BaBr6 [I4/mcm]; r2SCAN; calculated energy gap 1.39 eV
Sr(OH)F [Cm]; DD-r²SCANH with spin-orbit coupling; calculated energy gap 8.99 eV
Ba2TeSe3 [Pc]; r²SCAN+rVV10; calculated energy gap 0.89 eV
K2C2O5 [P21]; HSE06; calculated energy gap 7.01 eV